Calculated properties

- Mo3Al (Pm-3n, cubic), bound He–vacancy pair, with the vacancy on the Al site,, 12 Mo neighboring He, counting the cost of forming the Al vacancy, chemical potentials from gas-phase He and elemental Al: r2SCAN+rVV10 on rescaled r2SCAN geometries (remark: not checked against measurements) dissolution energy neglecting zero-point vibrations 6.25 eV, impurity solution energy after r2SCAN zero-point correction 6.31 eV
- trinickel silicide (Pm-3m, cubic), point defect W_Si, element-rich limits at μi = μi(pure element) or where a vacancy formation energy reaches zero, other compounds neglected: DFT (r2SCAN) (remark: not checked against measurements) heat of solution of bulk tungsten at the Ni-rich limit 0.05 eV, heat of solution of bulk tungsten at the Si-rich limit 1.79 eV
- titanium monocarbide (Fm-3m, cubic), point defect Ge_i: RPBE on r2SCAN geometries (remark: not checked against measurements; it pushes an atom of C off its site) dissolution energy of Ge, referenced to bulk Ge 5.90 eV
- GeSe in non-crystalline form, one H2 molecule, most stable site in a single supercell, center 3.42 Å from the nearest unperturbed host atom, shortest guest–host distance d(H–Se) = 3.21 Å: rev-vdW-DF2 on r2SCAN+rVV10 geometries (remark: not checked against measurements; a learned potential made the glass) solution energy E_sol (gas-phase reference, negative = bound) -0.13 eV
- an extra Ag atom in amorphous Ta2O5, charge -1, Fermi level at mid-gap, mean over cells' lowest sites: PBEsol on r2SCAN geometries (remark: not checked against measurements; a learned potential made the glass; the glass settled further in some cells; charge or spin leaves the guest in some cells) E_sol (ref. bulk Ag) 3.38 eV, dissolution energy with respect to a free Ag atom 0.29 eV
- one extra Sn atom in porous carbon-doped silicon oxide (SiCOH) with two methyl groups for each three Si, charge state q = 0, lowest-energy site per supercell, averaged over supercells: r2SCAN+rVV10 on r2SCAN geometries (remark: not checked against measurements; the glass is a bond-switching model) E_sol (ref. bulk Sn) 2.15 eV, dissolution energy with respect to a free Sn atom -1.23 eV
- niobium(IV) carbide (Fm-3m, cubic), point defect Mg_i: optB86b-vdW on r2SCAN geometries (remark: not checked against measurements) dissolution energy of Mg, referenced to bulk Mg 8.49 eV
- platinum dialuminide (Fm-3m, cubic), point defect In_Al: RPBE on r2SCAN geometries (remark: not checked against measurements) heat of solution of indium (references: bulk In and bulk Al) 0.99 eV
- Mo3Si (Pm-3n), Al on Mo's site, rich limits set by the pure elements or spontaneous vacancies, ignoring other compounds: RPBE on r2SCAN geometries (remark: not checked against measurements) heat of solution of bulk aluminum at the Mo-rich limit 0.90 eV, heat of solution of bulk aluminum at the Si-rich limit 0.49 eV
- tungsten carbide (P-6m2, hexagonal), point defect Cd_i: optB86b-vdW on r2SCAN geometries (remark: not checked against measurements; it pushes an atom of C off its site) dissolution energy of Cd, referenced to bulk Cd 14.20 eV
- RhAl (Pm-3m), Os on Al's site, rich limits set by the pure elements or spontaneous vacancies, ignoring other compounds: PBEsol on r2SCAN geometries (remark: not checked against measurements) heat of solution of bulk osmium at the Rh-rich limit 2.43 eV, heat of solution of bulk osmium at the Al-rich limit 4.37 eV
- ZrSi2 (Cmcm), Co on Si's site, the lowest of the inequivalent sites, rich limits set by the pure elements or spontaneous vacancies, ignoring other compounds: RPBE on r2SCAN geometries (remark: not checked against measurements) heat of solution of bulk cobalt at the Zr-rich limit -0.25 eV, heat of solution of bulk cobalt at the Si-rich limit 0.58 eV
- zirconium monocarbide (Fm-3m, cubic), point defect Na_i: RPBE on r2SCAN geometries (remark: not checked against measurements) dissolution energy of Na, referenced to bulk Na 7.52 eV
- amorphous Na2Si2O5, one triplet O2 molecule, at one cell's lowest site, centred 2.87 Å from the nearest atom of the undisturbed glass, closest contact O to Na 2.55 Å: r2SCAN+rVV10 (remark: not checked against measurements; a learned potential made the glass; bonds of the glass change; the search can miss sites where the gas takes an electron or reacts) solution energy E_sol (gas-phase reference, negative = bound) -0.32 eV, ZPE correction to the solution energy 0.02 eV
- an extra Sb atom in amorphous Mo2C, relaxed from the largest voids, mean over sites: DFT (r2SCAN) (remark: not checked against measurements; a learned potential made the glass) E_sol (ref. bulk Sb) 1.70 eV
- TiTaN2 (I41/amd, tetragonal), point defect Au_i, alloy with an ordered atomic arrangement: DFT (r2SCAN) (remark: not checked against measurements; it pushes an atom of N off its site) dissolution energy of Au, referenced to bulk Au 10.31 eV
- titanium monosilicide (Pnma, orthorhombic), bound P–vacancy pair, with the vacancy on the Si site,, P neighboring 2 Si and 7 Ti, vacancy creation included, reference states: P2(g) for added P, elemental silicon for removed Si: DFT (r2SCAN) (remark: not checked against measurements) dissolution energy neglecting zero-point vibrations -1.46 eV, solution energy E_sol including zero-point energy -1.42 eV
- extra W atom in borosilicate glass with four B to 15 Si, defect charge +1, EF at mid-gap, mean over cells (lowest-energy site in each): PBEsol on r2SCAN geometries (remark: not checked against measurements; the glass is a bond-switching model) E_sol (ref. bulk W) 6.04 eV, dissolution energy with respect to a free W atom -3.11 eV
- additional cobalt atom in the amorphous Zr2Al2O7 matrix, defect charge +3, EF at mid-gap, mean over cells (lowest-energy site in each): DFT (r2SCAN) (remark: not checked against measurements; a learned potential made the glass) E_sol (ref. bulk Co) 1.97 eV, dissolution energy with respect to a free Co atom -2.66 eV
- one excess Pd atom in hydrogenated a-SiN at 20 at.% H, defect charge -1, EF at mid-gap, mean over cells (lowest-energy site in each): HSE06 on r2SCAN geometries (remark: not checked against measurements; the glass is a bond-switching model; the guest binds to a flaw of the glass in some cells) dissolution energy with respect to a free Pd atom -1.05 eV
- iridium (Fm-3m, cubic), point defect Sb_Ir: RPBE on r2SCAN geometries (remark: not checked against measurements) dissolution energy of Sb, referenced to bulk Sb 1.18 eV
- HfN (Fm-3m), interstitial Cd: DFT (r2SCAN) (remark: not checked against measurements; it pushes an atom of N off its site) dissolution energy of Cd, referenced to bulk Cd 12.37 eV
- additional rhenium atom in the amorphous Pd80Si20 matrix, optimized from starting points in the largest free-volume pockets, avg. over sites: PBEsol on r2SCAN geometries (remark: not checked against measurements; a learned potential made the glass) E_sol (ref. bulk Re) 2.04 eV, E_sol(TS) of the lowest-barrier hop, ref. bulk Re 3.01 eV
- TiAlN2 (I41/amd, tetragonal), point defect Cd_i, alloy with an ordered atomic arrangement: PBEsol on r2SCAN geometries (remark: not checked against measurements; a lower, disordered structure isn't counted; it pushes an atom of Ti off its site) dissolution energy of Cd, referenced to bulk Cd 12.12 eV
- additional molybdenum atom in the amorphous HfAl2O5 matrix, defect charge +4, EF at mid-gap, mean over cells (lowest-energy site in each): PBEsol on r2SCAN geometries (remark: not checked against measurements; a learned potential made the glass; the glass settled further in some cells; this method may prefer other sites) E_sol (ref. bulk Mo) 2.78 eV
- extra La atom in densified amorphous SiO2, charge state q = 0, lowest-energy site per supercell, averaged over supercells: HSE06 on r2SCAN geometries (remark: not checked against measurements; the glass is a bond-switching model; charge or spin leaves the guest in some cells) dissolution energy with respect to a free La atom -3.48 eV
- titanium trialuminide (I4/mmm, tetragonal), point defect Nb_Ti, element-rich limits at μi = μi(pure element) or where a vacancy formation energy reaches zero, other compounds neglected: optB86b-vdW on r2SCAN geometries (remark: not checked against measurements) heat of solution of bulk niobium at the Ti-rich limit -0.08 eV, heat of solution of bulk niobium at the Al-rich limit -1.69 eV
- osmium (P63/mmc, hexagonal), point defect Pd_Os: DFT (r2SCAN) (remark: not checked against measurements) dissolution energy of Pd, referenced to bulk Pd 1.04 eV
- additional nickel atom in the amorphous Si2N2O matrix, charge state q = 0, lowest-energy site per supercell, averaged over supercells: HSE06 on r2SCAN geometries (remark: not checked against measurements; a learned potential made the glass) dissolution energy with respect to a free Ni atom -2.28 eV
- Ta2AlC (P63/mmc, hexagonal), bound F–vacancy pair, with the vacancy on the C site,, V_C-trapped F, 3 Ta/3 Al coordination, V_C formation counted, F delivered by HF with H2 evolved, pure C reference: DFT (r2SCAN) (remark: not checked against measurements; a site further from the vacancy may bind it more) dissolution energy neglecting zero-point vibrations 3.51 eV, solution energy E_sol including zero-point energy 3.47 eV
- NbAl3 (I4/mmm), Be on Nb's site, rich limits set by the pure elements or spontaneous vacancies, ignoring other compounds: RPBE on r2SCAN geometries (remark: not checked against measurements) heat of solution of bulk beryllium at the Nb-rich limit 3.49 eV, heat of solution of bulk beryllium at the Al-rich limit 1.82 eV
- vanadium mononitride (P-6m2, hexagonal), point defect Mn_V: DFT (r2SCAN) (remark: not checked against measurements) heat of solution of manganese (references: bulk Mn and bulk V) 2.32 eV